First-principles data

Task: estimate the B3LYP-D4/C-PCM result for the fourth TS on the aqueous pathway for HF2⁻-induced Si–N bond cleavage in the SiF3–NHSiH3 cluster representing silicon nitride (6 further explicit waters, etchant at 1 mol/L, associative path; at this point: Si-F forms).
Answer: Si-N distance (bond to the leaving group) 1.909 Å, magnitude of the imaginary frequency 82 cm-1, Si-F distance (forming bond) 2.547 Å and angle between the forming bond and the bond to the leaving group 75 degrees

Q: What does B3LYP-D4/C-PCM give for the third intermediate in the aqueous cleavage of the Si-N bond of SiF3-N(SiH3)2 (a cluster model of silicon nitride) by acid hydrolysis with H3O⁺ (2 further explicit waters, etchant at 1 mol/L, associative path; at this point: adduct)?
A: The Si-N distance (bond to the leaving group) is 1.968 Å, the Si-O distance (new bond) is 1.665 Å and the angle between the new bond and the bond to the leaving group is 89 degrees.